First-principles data

In2Cr3O8 [C2/m] was studied in r2SCAN+U, where its Vzz at the In nucleus equals -5.38 ×10²¹ V/m², its ηQ(In) equals 0.33, its absolute value of eQV_zz/h at the indium nucleus equals 100 MHz and its In NQR frequency ν_NQR (highest line) equals 16.6 MHz.
Within r2SCAN meta-GGA, Ti6AgBi [Amm2] is found to have a calculated band gap of 0.00 eV.